{"formula": "BeCdTe₂", "sg": "Cm, no. 8", "xc": "r²SCAN with spin–orbit coupling", "undoped electrical conductivity over relaxation time at 900 K [×10¹⁸ per Ω m s]": 3.5e-05}